DFT results

Calculations on Yb2Ni12P7 (P-6) with r²SCAN yield an elastic constant (C11) of 293 GPa, an elastic constant (C12) of 137 GPa, an elastic constant (C13) of 125 GPa, an elastic constant (C33) of 252 GPa and an elastic constant (C44) of 60.1 GPa.

With r²SCAN+rVV10, we obtain for BaAg2VSe3S (P1) an elastic constant (C24) of 1.6 GPa, an elastic constant (C25) of -5.0 GPa, an elastic constant (C26) of -2.7 GPa, an elastic constant (C34) of 2.9 GPa, an elastic constant (C35) of -4.4 GPa and an elastic constant (C36) of -2.8 GPa.

With r²SCAN+rVV10, we obtain for CaGeSe2 (Pm) an elastic constant (C46) of 2.4 GPa.

With r²SCAN, we obtain for rubidium hexafluoroarsenate (R-3) an elastic constant (C11) of 36.8 GPa, an elastic constant (C12) of 10.7 GPa, an elastic constant (C13) of 7.4 GPa, an elastic constant (C33) of 41.6 GPa, an elastic constant (C44) of 5.7 GPa and an elastic constant (C14) of 1.5 GPa.

Calculations on SmTaO4 (C2/c) with r²SCAN yield an elastic constant (C11) of 273 GPa, an elastic constant (C12) of 77.5 GPa, an elastic constant (C13) of 137 GPa, an elastic constant (C22) of 229 GPa, an elastic constant (C23) of 107 GPa and an elastic constant (C33) of 291 GPa.

With r²SCAN, we obtain for Y2Pt3AuAl4 (P-4m2) an elastic constant (C11) of 159 GPa, an elastic constant (C12) of 107 GPa, an elastic constant (C13) of 120 GPa, an elastic constant (C33) of 176 GPa, an elastic constant (C44) of 43.0 GPa and an elastic constant (C66) of 22.3 GPa.

With r²SCAN+rVV10, we obtain for Y2MgSb4 (P-4m2) an elastic constant (C11) of 110 GPa, an elastic constant (C12) of 68.6 GPa, an elastic constant (C13) of 32.3 GPa, an elastic constant (C33) of 78.2 GPa, an elastic constant (C44) of 32.0 GPa and an elastic constant (C66) of 51.1 GPa.

Calculations on BaFe2(P2O7)F2 (Pmmn) with r²SCAN+U yield an elastic constant (C11) of 165 GPa, an elastic constant (C12) of 78.8 GPa, an elastic constant (C13) of 67.5 GPa, an elastic constant (C22) of 114 GPa, an elastic constant (C23) of 57.0 GPa and an elastic constant (C33) of 105 GPa.

With r²SCAN, we obtain for Mg3PdIn (C2/m) an elastic constant (C46) of -3.3 GPa.

Calculations on Mn2Co2Ni2InAl (P-4m2) with r²SCAN yield an elastic constant (C11) of 307 GPa, an elastic constant (C12) of 49.7 GPa, an elastic constant (C13) of 126 GPa, an elastic constant (C33) of 232 GPa, an elastic constant (C44) of 131 GPa and an elastic constant (C66) of 56.9 GPa.

Calculations on PdAu2Sn2Sb2 (C2/m) with r²SCAN yield an elastic constant (C11) of 131 GPa, an elastic constant (C12) of 61.4 GPa, an elastic constant (C13) of 60.7 GPa, an elastic constant (C22) of 117 GPa, an elastic constant (C23) of 79.0 GPa and an elastic constant (C33) of 124 GPa.

With r²SCAN+rVV10, we obtain for C14H22Cl4N4 (P-1) an elastic constant (C45) of 0.0 GPa, an elastic constant (C46) of 4.1 GPa and an elastic constant (C56) of -1.3 GPa.